## orthorhombic antipolar HfO$_{2}$ (space group No. 61, Pbca) containing lanthanum on 12.5% of its cation sites and charge-balancing oxygen vacancies on 3.12% of its O sites, in-plane cell vectors of the polar phase's (111) plane scaled by -2% biaxial strain, own orientation of lowest energy, one special quasi-random Hf$_{28}$La$_{4}$O$_{62}$ cell
r2SCAN+rVV10 results
average Bader charge of La: 2.14 e
average Bader charge of Hf: 2.71 e
average Bader charge of O: -1.36 e